Computed values

When the reaction Zr(NH2)3* + F* + NH3(g) → Zr(NH2)4* + HF(g) at a top Zr atom (originally bonded to 6 F; already out on the surface, 6.4 Å from its lattice site) on fluorinated monoclinic ZrO2(-111), with 18.0 F per nm² (in a rebuilt form of the surface, 1.33 nm² cell) is calculated with HSE06-D3(BJ)//r²SCAN+rVV10 (remark: not checked against measurements; a state may be metastable; includes a rearrangement of the surface; the surface has many rebuilt forms, and lower ones may exist; the surface is metastable, as it has a lower form), the reaction energy of the ligand uptake step is 0.85 eV.

When the reaction Al* + F* + HCl(g) → AlCl* + HF(g) at a top Al atom (originally bonded to 3 F and 3 O) on (0001) surface of fluorinated α-Al2O3, 10.2 F atoms/nm² (in a rebuilt form of the surface, 1.37 nm² cell) is calculated with rev-vdW-DF2//r²SCAN+rVV10 (remark: not checked against measurements; the surface has many rebuilt forms, and lower ones may exist), the reaction energy of the ligand uptake step is 0.03 eV.